r2SCAN run on YScSe₃ (121) surface (Pnma, orthorhombic) finished: surface energy = 0.61 J/m2
r2SCAN run on calcite-type VBO₃ finished: density = 4.07 g/cm³, energy above competing phases = -13 meV/atom, cohesive energy = 6.52 eV/atom
r2SCAN, with a whole hole run on orthorhombic CaHfO₃ (Pnma, orthorhombic), element: O, hole: whole finished: first inflection of the O K edge with a whole hole = 532.4 eV, first peak of the O K edge with a whole hole = 532.9 eV, cross-section at the first peak of the O K edge with a whole hole = 1.213 Mb, tallest peak of the O K edge with a whole hole = 532.9 eV
r2SCAN run on Cu₂HfSe₃ (C2/m, monoclinic) finished: magnetic moment = 0.00 μB/atom
r2SCAN run on Zr4AlC3 (P63/mmc) finished: formation energy = -0.89 eV/atom
a photodiode's simulation (drift-diffusion, with HSE06's gap and carriers and r2SCAN+rVV10's spectrum) run on zinc-blende CdS (F-43m, cubic) finished: quantum efficiency at 850 nm = 0.00 %
r2SCAN run on ScFeGe₂ (Pbam, orthorhombic) finished: largest atomic moment = 2.39 μB, magnetisation = 0.00 T, size of the spin polarisation at Fermi level = 0.00 %, lead of parallel spins over the best other order = -33 meV per magnetic atom
HSE06+D3 run on ZrSe₂ (P-3m1, trigonal) finished: electronic permittivity = 10.89, lowest optical vibration at Γ = 122 cm⁻¹, highest vibration at Γ, with the longitudinal shift = 282 cm⁻¹